With r2SCAN+rVV10, we obtain for a surface N atom (bonded to 2 H and Si, and to Si of the adsorbate; donating an H bond to N; level with the adsorbate-free surface's top heavy atom) beside intact adsorbed SiH2Cl2 on (2×1)-reconstructed Si(100) surface with one Si–NH2 and one Si–H per dimer, all Si–NH2 on the same side of the row (adsorbed at a surface density of 0.85 × 10¹⁴ per cm²) (remark: at best metastable, as a reacted form is lower) a shortest N-H bond distance of 1.02 Å, a longest N–H bond length of 1.03 Å, a bond distance R(N–Si) of 1.82 Å, a length of the N-Si bond to the adsorbed species of 2.11 Å and a H···N hydrogen-bond length (as donor) of 2.22 Å.